Computed values

1. Nb3Mo3PtAl (space group R3), neutral Pt vacancy, 32-atom cell, from the pure elements: r2SCAN meta-GGA formation energy 4.34 eV
2. La<sub>2</sub>Cu<sub>2</sub>P<sub>3</sub> (space group P-1), Vac<sub>Cu</sub><sup>×</sup> defect (5-fold site), 28-atom cell, μ<sub>i</sub> = μ<sub>i</sub>(pure element): DFT (PBEsol) formation energy 1.38 eV
3. La<sub>2</sub>Pd<sub>3</sub>InSi<sub>4</sub> (space group P-4m2), Vac<sub>Si</sub><sup>×</sup> defect (site 3 of 3), 30-atom cell, μ<sub>i</sub> = μ<sub>i</sub>(pure element): r2SCAN meta-GGA formation energy 1.27 eV
4. glaserite-type Rb<sub>3</sub>NaRu<sub>2</sub>O<sub>8</sub>, Na<sub>i</sub><sup>×</sup> defect, 28-atom cell, μ<sub>i</sub> = μ<sub>i</sub>(pure element): MACE-MPA-0 (machine-learned potential) formation energy -0.79 eV
5. RuRhZnSn (space group F-43m), neutral Sn-on-Rh antisite, 32-atom cell, from the pure elements: DFT (PBEsol) formation energy 2.98 eV
6. Ta<sub>2</sub>IrAl<sub>3</sub> (space group P6<sub>3</sub>/mmc), Vac<sub>Ir</sub><sup>×</sup> defect, 36-atom cell, μ<sub>i</sub> = μ<sub>i</sub>(pure element): DFT-LDA (remark: doubtful: it includes the strain energy of another functional's geometry) formation energy 3.48 eV
7. NbW<sub>2</sub>S<sub>3</sub>Se<sub>3</sub> (space group P3m1), Vac<sub>Se</sub><sup>×</sup> defect (site 1 of 3), 36-atom cell, μ<sub>i</sub> = μ<sub>i</sub>(pure element): r²SCAN+rVV10 formation energy 2.13 eV
8. B<sub>2</sub>NP (space group P-4m2), P<sub>N</sub><sup>×</sup> defect, 64-atom cell, μ<sub>i</sub> = μ<sub>i</sub>(pure element): MACE-MPA-0 (machine-learned potential) (remark: doubtful: it relaxed to a cell whose proportions differ from the given one's by over 8%) formation energy 2.17 eV
9. CaBi<sub>2</sub>ZrO<sub>6</sub> (space group R3), Vac<sub>O</sub><sup>×</sup> defect (2-fold site), 30-atom cell, μ<sub>i</sub> = μ<sub>i</sub>(pure element): DFT (PBEsol) formation energy 4.62 eV
10. Sr<sub>2</sub>In<sub>2</sub>Bi<sub>2</sub>As (space group C2/m), Vac<sub>As</sub><sup>×</sup> defect, 28-atom cell, μ<sub>i</sub> = μ<sub>i</sub>(pure element): DFT (PBEsol) formation energy 1.52 eV
11. HfZr<sub>2</sub>TaN<sub>4</sub> (space group P3m1), Vac<sub>Ta</sub><sup>×</sup> defect, 32-atom cell, μ<sub>i</sub> = μ<sub>i</sub>(pure element): HSE06 hybrid DFT (remark: doubtful: it includes the strain energy of another functional's geometry) formation energy 2.87 eV
12. K<sub>2</sub>Li<sub>2</sub>HfSe<sub>4</sub> (space group C2/m), Vac<sub>Se</sub><sup>×</sup> defect (3-fold site), 27-atom cell, μ<sub>i</sub> = μ<sub>i</sub>(pure element): DFT (PBEsol) formation energy 3.63 eV
13. Sc4CNSe2 (space group P2/m), neutral C vacancy, 32-atom cell, from the pure elements: r2SCAN meta-GGA formation energy 2.54 eV
14. Pd8InAl2 (space group P-1), neutral Pd vacancy (next to 1 Al, 2 In and 9 Pd), 33-atom cell, from the pure elements: rev-vdW-DF2 (remark: doubtful: it includes the strain energy of another functional's geometry) formation energy 1.43 eV
15. PtPdAl (space group Pnma), Vac<sub>Al</sub><sup>×</sup> defect, 24-atom cell, μ<sub>i</sub> = μ<sub>i</sub>(pure element): HSE06 hybrid DFT (remark: doubtful: it includes the strain energy of another functional's geometry) formation energy 3.58 eV
16. HfPdSn (space group P6<sub>3</sub>mc), Vac<sub>Pd</sub><sup>×</sup> defect, 36-atom cell, μ<sub>i</sub> = μ<sub>i</sub>(pure element): PET-OMat-S (machine-learned potential) formation energy 1.81 eV
17. Pd<sub>2</sub>CuSn (space group P4/mmm), Vac<sub>Cu</sub><sup>×</sup> defect, 32-atom cell, μ<sub>i</sub> = μ<sub>i</sub>(pure element): HSE06 hybrid DFT (remark: doubtful: it includes the strain energy of another functional's geometry) formation energy 0.47 eV
18. CaPtZnAl2 (space group I4mm), neutral Al vacancy, 25-atom cell, from the pure elements: HSE06 hybrid DFT (remark: doubtful: it includes the strain energy of another functional's geometry) formation energy 1.77 eV
19. NiSiP<sub>2</sub> (space group P-4m2), Si<sub>P</sub><sup>×</sup> defect, 32-atom cell, μ<sub>i</sub> = μ<sub>i</sub>(pure element): DFT (PBEsol) formation energy 0.99 eV
20. BaScB<sub>2</sub>O<sub>6</sub> (space group R-3), Sc<sub>i</sub><sup>×</sup> defect, 30-atom cell, μ<sub>i</sub> = μ<sub>i</sub>(pure element): optB88-vdW (remark: doubtful: it includes the strain energy of another functional's geometry) formation energy -8.07 eV
21. TiNbCo<sub>4</sub> (space group C2/m), N<sub>i</sub><sup>×</sup> defect, 36-atom cell, μ<sub>i</sub> = μ<sub>i</sub>(pure element): DFT (PBEsol) formation energy -0.57 eV
22. Mg<sub>5</sub>CuZn<sub>4</sub> (space group P4/mmm), Vac<sub>Zn</sub><sup>×</sup> defect (8-fold site), 40-atom cell, μ<sub>i</sub> = μ<sub>i</sub>(pure element): HSE06 hybrid DFT (remark: doubtful: it includes the strain energy of another functional's geometry) formation energy 0.28 eV
23. Y2Ir4CuP3 (space group P-4m2), neutral Cu vacancy, 40-atom cell, from the pure elements: r²SCAN+SOC (remark: doubtful: it includes the strain energy of another functional's geometry) formation energy -0.47 eV
24. Ga7AlAs7Sb (space group R3m), neutral Al interstitial, 48-atom cell, from the pure elements: WC (remark: doubtful: it includes the strain energy of another functional's geometry) formation energy 2.00 eV